DFT results

When an In atom (bonded to 5 O; 3.26 Å from the defect) at interstitial H (charge +1; as a hydroxyl; nearest metals Ga at 2.4 Å, Zn at 2.4 Å, Zn at 2.6 Å, Zn at 2.9 Å and Zn at 3.2 Å) in a-InGaZnO₄ cooled at a rate of 270 × 10¹² K/s is calculated with r²SCAN (remark: not checked against measurements; a learned potential made the glass; without the cell's charged background, about 0.2 eV higher per unit of positive charge; with the core hole its sign may differ), the initial-state In 1s binding energy relative to the average for indium in the defect-free film is 0.19 eV and the initial-state In 1s core-level shift (CLS) from the same atom's binding energy in the pristine structure is 0.04 eV.